At the PBEsol on HSE06 geometries level, the Mg(Si)-Mg(Si) complex in 4H-silicon carbide (4H polytype, charge 0, spin 2, on the hexagonal site of Si and the quasi-cubic site of Si, about C1 symmetry, nucleus: C with 3 Si at 1.82 to 1.84 Å and 1 Mg at 2.08 Å, 3.21 Å from the atom with the most spin) (remark: a state with opposed spins is lower; the ground state is unsure) shows an isotropic ¹³C hyperfine coupling constant of 4.92 MHz, an anisotropic ¹³C HFC A_aniso (A∥ = A_iso + 2A_aniso) of 4.33 MHz and a spin-up minus spin-down electron count in the atom's Voronoi cell of 0.203 electrons.